Computed values

formula & space group & case & functional & theoretical band gap [eV] \\
\hline
Hf$_{2}$Sn$_{2}$Se$_{3}$S$_{5}$ & No. 8 & 2D sheet, 1 monolayer & HSE03 & 0.55 \\